Compound & Space group & Functional & Remark & Formation energy from the elements [eV/atom] \\
\hline
ZnAsP & R3m & TM & doubtful: it includes the strain energy of another functional's geometry & 0.2 \\
Zr$_2$AgAuHg$_4$ & Amm2 & r2SCAN+SOC & doubtful: it includes the strain energy of another functional's geometry & -0.2 \\